Task: estimate the PBEsol result for AlInBa₂O₅ in Imma, no. 74.
Answer: energy of formation -2.60 eV per atom

Q: What does r2SCAN give for PbCd5Te3S3 in P1?
A: The energy of formation is -0.63 eV per atom.

Q: What does PBEsol give for TaGaBa₂O₆ in Fm3̄m, no. 225?
A: The energy of formation is -2.84 eV per atom.

Q: What does r2SCAN give for Mg2AgZn3 in R-3m?
A: The energy of formation is -0.17 eV per atom.

Q: What does LDA give for Zr4GaN3 in Pm-3m?
A: The energy of formation is -1.32 eV per atom.

Q: What does r2SCAN give for La3YO in Pm-3m?
A: The energy of formation is -1.24 eV per atom.

Task: estimate the LDA result for W2TiC2Si in Cm (remark: doubtful: it includes the strain energy of another functional's geometry).
Answer: energy of formation -0.05 eV per atom

Q: What does r²SCAN-L give for CsSiTe₃ in P1̄, no. 2?
A: The energy of formation is -0.54 eV per atom.

Task: estimate the LDA result for PtRuMoTi in Pmmm, no. 47 (remark: doubtful: it includes the strain energy of another functional's geometry).
Answer: energy of formation -0.42 eV per atom

Task: estimate the PBEsol result for ordered Cs₀.₂Rb₀.₈I₀.₈Cl₀.₂ in Immm, no. 71.
Answer: energy of formation -1.71 eV per atom

Q: What does RPA@r²SCAN give for Pd5Sn in C2/m?
A: The energy of formation is -0.41 eV per atom.

Q: What does rev-vdW-DF2 give for ordered ZnS₀.₅Se₀.₅ in Cm, no. 8?
A: The energy of formation is -0.81 eV per atom.

Q: What does LDA give for ordered InP₀.₄As₀.₆ in I4̄m2, no. 119 (remark: doubtful: it includes the strain energy of another functional's geometry)?
A: The energy of formation is -0.20 eV per atom.

Task: estimate the PBEsol result for IrSrAs in P6₃/mmc, no. 194.
Answer: energy of formation -0.65 eV per atom

Q: What does LAK give for InAl4As3Sb2 in Imm2 (remark: doubtful: it includes the strain energy of another functional's geometry)?
A: The energy of formation is -0.38 eV per atom.

Q: What does PET-MAD-S 1.6 (machine-learned potential) give for Hf₂PdIr in Fm3̄m, no. 225?
A: The energy of formation is -0.79 eV per atom.

Task: estimate the HSE06 result for MgAlGaO4 in Imma.
Answer: energy of formation -2.66 eV per atom

Q: What does PBEsol give for GaAg₂Sc in P4/mmm, no. 123?
A: The energy of formation is -0.22 eV per atom.

Task: estimate the HSE06 result for In2AlAs2Sb in P3m1.
Answer: energy of formation -0.31 eV per atom

Task: estimate the PBEsol result for La4N3 in I4/mmm.
Answer: energy of formation -1.19 eV per atom

Task: estimate the r2SCAN result for Ga₂AlPdSr₂ in P6̄m2, no. 187.
Answer: energy of formation -0.57 eV per atom

Task: estimate the HSE06 result for BeZnSn2P2As2 in P1.
Answer: energy of formation -0.26 eV per atom

Q: What does TM give for VRbOBr₃Cl in P1, no. 1 (remark: doubtful: it includes the strain energy of another functional's geometry)?
A: The energy of formation is -1.57 eV per atom.

Task: estimate the HSE06 result for ZrWSe2Te2 in P-6m2 (remark: doubtful: it includes the strain energy of another functional's geometry).
Answer: energy of formation -0.56 eV per atom